When the reaction Zn(C2H5)2* + MoF6* → Zn(C2H5)2F* + MoF5* on Mo(110) is calculated with harmonic transition-state theory on optB88-vdW//rev-vdW-DF2 (remark: the same calculation in rev-vdW-DF2 missed its lab check on barriers; a bond is so stretched that an adsorbate may be little more than its pieces; the path may rise further; only an estimate, as no saddle converged; further bonds break past the saddle), the log10 of the reverse rate constant in s⁻¹ at 300 °C, per site at unit coverages is -1.6.